DFT results

1. hexagonal AlZr₄N₃(10-10) slab [P6₃/mmc]: r²SCAN+rVV10 workfunction 3.16 eV
2. hexagonal Pt₂InSn₂(10-10) slab [P6₃/mmc]: DFT-r2SCAN workfunction 4.32 eV
3. triclinic Co₂Ni₁₃(112) slab [P-1]: DFT-r2SCAN workfunction 4.92 eV
4. hexagonal Nb₂Co₃Ga(11-20) slab [P6₃/mmc]: DFT-r2SCAN workfunction 4.24 eV
5. tetragonal Hf₄VN₄(100) slab [I4/m]: DFT-r2SCAN workfunction 2.59 eV
6. tetragonal ThPt₂Zn₄(100) slab [P4₂/mnm]: DFT-r2SCAN workfunction 3.25 eV
7. ThPb3 [Pm-3m], (110) surface: DFT-r2SCAN workfunction 3.48 eV
8. rhombohedral ZrTa₂C₂(01-18) slab [R-3m]: r²SCAN+rVV10 workfunction 3.62 eV
9. D0a TiCu₃(102) slab: DFT-r2SCAN workfunction 4.33 eV
10. tetragonal ZrAsSe(001) slab [P4/nmm]: r²SCAN+rVV10 workfunction 4.55 eV
11. monoclinic Hf₂MnSi₂(001) slab [C2/m]: DFT-r2SCAN workfunction 3.85 eV
12. monoclinic Nb₅In(11-1) slab [C2/m]: DFT-r2SCAN workfunction 3.56 eV
13. orthorhombic PaZrCo(013) slab [Fddd], spin-unpolarized: DFT-r2SCAN workfunction 3.56 eV
14. tetragonal MgNiIn₄(100) slab [I4/mcm], spin-unpolarized: DFT-r2SCAN workfunction 3.92 eV
15. rhombohedral BaCu₂Ga(11-26) slab [R-3m]: r²SCAN+rVV10 workfunction 2.95 eV
16. tetragonal LaPd₂Ga₂(103) slab [P4/nmm]: DFT-r2SCAN workfunction 3.83 eV
17. monoclinic Ni₅B₂(100) slab [C2/c], spin-unpolarized: DFT-PBEsol workfunction 4.30 eV
18. orthorhombic GdHg₅(001) slab [Cmmm]: DFT-r2SCAN workfunction 3.54 eV
19. cubic HfSn(100) slab [P2₁3]: DFT-r2SCAN workfunction 3.86 eV
20. tetragonal Ta₄NiB(001) slab [P4/nbm], spin-unpolarized: DFT-r2SCAN workfunction 4.61 eV
21. tetragonal MgScSe₂(110) slab [P4/mmm]: DFT-r2SCAN workfunction 2.69 eV
22. rock-salt hafnium nitride(100) slab [Fm-3m]: DFT-PBEsol workfunction 2.33 eV [observed: HfN (Fm-3m): work function = 3.7 eV]
23. tetragonal MgPd₂Au(112) slab [I4/mmm]: DFT-r2SCAN workfunction 4.41 eV
24. orthorhombic La₃Sn₄(010) slab [Cmcm]: DFT-PBEsol workfunction 3.25 eV